Calculated properties

[DFT (r2SCAN)] AuBr (Cmme): highest hole effective mass in any crystal direction = 0.93 m0, vertical energy spacing from the valence band edge to the next band below = 1.14 eV, smallest vertical gap to the next band up among states near the conduction band edge = 1.40 eV, smallest energy separation to the next band among states near the valence band maximum = 1.04 eV, avg. in-plane mh* from r2SCAN = 0.46 m0
[phonons alone in PBEsol, at 300 K] UHf₃C₄ (I4/mmm): electron mean free path at 300 K = 9.0 nm